{"compound": "GaTeH", "space_group": "P1", "method": "rVV10", "highest zone-center phonon frequency of the computed cell [cm^-1]": 4260}
{"compound": "Cu2InGaSe4", "space_group": "I-42m", "method": "HSE06", "atomic volume [Å3/atom]": 23.4}
{"compound": "SrAuAs", "space_group": "P63/mmc", "method": "optB88-vdW", "remark": "without LO-TO splitting", "ω_max(Γ) [cm^-1]": 154}
{"compound": "TlCdCsCl₆", "space_group": "P312, no. 149", "method": "MACE-MPA-0 (machine-learned potential)", "K0 [GPa]": 8}
{"compound": "Cu₃Hg₂Zn", "space_group": "P3̄m1, no. 164", "method": "PET-OMat-S (machine-learned potential)", "E_form [eV atom⁻¹]": 0.13}
{"compound": "ordered MgSe₀.₁₂₅Te₀.₈₇₅", "space_group": "P3m1, no. 156", "method": "r2SCAN", "CBM effective mass [m₀]": 0.29}
{"compound": "CoCN₂", "space_group": "P6₃/mmc, no. 194", "method": "MACE-MPA-0 (machine-learned potential)", "minimum optical phonon frequency ω_min at the Γ point (imaginary modes negative) [cm^-1]": 60.53}
{"compound": "K2SiH6", "space_group": "Fm-3m", "method": "r2SCAN", "atomic volume [Å3/atom]": 13.0}
{"compound": "ordered Mo₀.₇₅W₀.₂₅O₃", "space_group": "P1, no. 1", "system": "under biaxial strain of -3% in the (001) plane", "method": "r2SCAN", "lattice parameter a [angstrom]": 4.989, "b-axis lattice constant [angstrom]": 5.118, "c lattice constant [angstrom]": 7.935, "mass density [g cm⁻³]": 5.440, "average distance from each atom to its closest neighbor [angstrom]": 1.760, "lattice strain perpendicular to the (001) planes [%]": 1.865}
{"compound": "GaY₃Se₂", "space_group": "Immm, no. 71", "system": "+2% biaxial strain in (001), no Poisson relaxation", "method": "PBEsol", "calculated bandgap [eV]": 0.00}
{"compound": "BAlNAs", "space_group": "R3m, no. 160", "method": "BEEF-vdW", "E_form [eV atom⁻¹]": -0.13}
{"compound": "SnRhSr", "space_group": "P4/nmm, no. 129", "method": "HSE06", "N(E) within ~0.2 eV of EF [states/eV per atom]": 0.498, "Hill shear modulus [GPa]": 31.88, "Young's modulus (Voigt–Reuss–Hill average) [GPa]": 79.56, "elastic tensor component C11 [GPa]": 115.9, "elastic tensor component C12 [GPa]": 44.49, "elastic tensor component C13 [GPa]": 30.23}
{"compound": "In₃KAs₂Te₂", "space_group": "P4̄m2, no. 115", "method": "TASK", "remark": "doubtful", "orientationally averaged effective hole mass (harmonic average) [m₀]": 1.177}
{"compound": "Ga₃TlSr₂P₄", "space_group": "Cm, no. 8", "method": "PET-MAD-S 1.6 (machine-learned potential)", "Hill shear modulus [GPa]": 41.83, "Young's modulus (Voigt–Reuss–Hill average) [GPa]": 100.9, "highest zone-center phonon frequency of the computed cell [cm^-1]": 320.0, "enthalpy of mixing ΔH_mix from the R3̄m end members SrGa₂P₂ and SrTl₂P₂ [meV/atom]": 12.88, "polycrystalline Poisson's ratio ν (Hill average)": 0.206, "polycrystalline longitudinal sound velocity [km/s]": 4.759}
{"compound": "PbSrSe₂", "space_group": "R3̄m, no. 166", "method": "optB88-vdW", "CBM effective mass [m₀]": 0.22}
{"compound": "TaNb2RuN4", "space_group": "Pmm2", "method": "PBEsol", "atomic volume [Å3/atom]": 10.4}